formula & space group & system & theory & remark & result \\
\hline
amorphous Ga-Zn-O with Ga:Zn = 5:1 & - & O atom (bonded to 4 Ga; to 3 Ga without the defect; 2.91 Å from the defect) at an O vacancy (charge 0; the missing O was bonded to 3 Ga; nearest metals Ga at 1.5 Å, Ga at 1.6 Å, Ga at 2.3 Å, Ga at 3.4 Å and Ga at 3.4 Å) & r2SCAN & such values missed their lab check; a learned potential made the glass & quadrupole coupling C_Q of ¹⁷O 3.21 MHz; field-gradient asymmetry η 0.39 \\
bixbyite In2O3 & - & point defect Te_O, total magnetic moment 1 μB for q = +5 and 0 μB for q = +4 & r2SCAN & one charge is never the lowest (negative U); it has rearranged away from the named sites; an unsure charge correction; one charge would lose its carrier to a band; such energies were too low in their lab check & vertical emission energy if radiative (electron capture at charge +5) 0.91 eV \\
Ru & P63/mmc & N-P pair (interstitial N and P on Ru's site), 96-site supercell, 3.50 Å apart, sharing 1 host neighbour, N beside 6 Ru & r2SCAN & not checked against measurements; the interaction reaches far, so further shells and periodic images may matter & binding energy (positive if they attract) 0.130 eV \\
single P adatom on the Mo(211) surface & - & - & PBEsol & the same calculation in r2SCAN+rVV10 missed its lab check on barriers & hopping diffusion barrier in the easiest direction 0.580 eV; hopping diffusion barrier in the second easiest direction 1.427 eV \\
MgO & - & Ti_Mg–N_O center, lowest-energy configuration for each charge state & r2SCAN & the supercell may bias an open shell's anisotropy; not checked against measurements & slope of the formation energy with tensile biaxial strain in the (001) plane (charge 0, minimum over orientations) -81 meV/%; slope of the formation energy with tensile biaxial strain in the (001) plane (charge 0, maximum over orientations) -48 meV/%; slope of the formation energy with tensile strain under uniaxial stress along [110] (charge 0, minimum over orientations) -38 meV/%; slope of the formation energy with tensile strain under uniaxial stress along [110] (charge 0, maximum over orientations) -23 meV/% \\
Ni3Si & Pm-3m & vacancy-mediated Be diffusion, Ni-site substitutional–vacancy pair, vacancy also on the Ni site & PBEsol on r2SCAN geometries & the same calculation in r2SCAN missed its lab check; an upper bound & activation energy of diffusion at a fixed vacancy concentration 1.04 eV \\
Si at the Σ5 (001) twist grain boundary in fcc Al & - & one solute atom per 0.80 nm² & r2SCAN & not checked against measurements & free-surface segregation energy from a substitutional site in bulk Al (negative if bound) (solute at its most stable site on either fracture surface) -0.37 eV \\
SiO2/Al0.25Ga0.75N structure with polar interfaces & - & O atom (bonded to 1 Si at 1.63 Å and 2 Ga at 1.93 to 2.06 Å; 1.8 Å from the defect's centre; 0.6 Å into the amorphous SiO2 from the interface at the metal face (0001) of Al0.25Ga0.75N) at a Ga dangling bond (backed by three N) with added F (charge 0; at the interface at the metal face (0001) of Al0.25Ga0.75N) in a stack & r2SCAN ΔSCF on HSE06 geometries & atoms' shifts narrowly missed their lab check; one small model of the interface; the passivant doesn't stay bonded at the defect; the defect has rebonded away from its first site & core-level O 1s binding-energy shift (relative to the mean line inside the amorphous SiO2 without the defect) -0.79 eV \\